## cubic LiPt2 (Fm-3m)
r2SCAN results
net magnetic moment μ: 0.00 μ_B/atom

## monoclinic Cu2Mn4Te5 (C2)
r2SCAN results
net magnetic moment μ: 0.00 μ_B/atom

## monoclinic Li3YMo2O6 (C2/m)
r2SCAN+U results
net magnetic moment μ: 0.00 μ_B/atom

## monoclinic Bi3Al2Te3Br9 (Cm)
r2SCAN+D4 results
net magnetic moment μ: 0.00 μ_B/atom

## monoclinic CaBe2(BO3)2 (C2/c)
r2SCAN results
net magnetic moment μ: 0.00 μ_B/atom

## tetragonal LuAgAs2 (P4/nmm)
r2SCAN results
net magnetic moment μ: 0.00 μ_B/atom

## cubic MnCoRhSi (F-43m)
PBE results
net magnetic moment μ: 1.25 μ_B/atom

## CsMnCu3Au4 (Cm)
r2SCAN results
net magnetic moment μ: 0.00 μ_B/atom